DFT results

GGA-PBE gives Sn3GeHf2N8 [Pm] a mean distance from Hf to its 4 nearest neighbours of 2.033 Å. GGA-PBE gives SnHfSi2O8 [Imm2] a mean distance from Hf to its 4 nearest neighbours of 2.058 Å.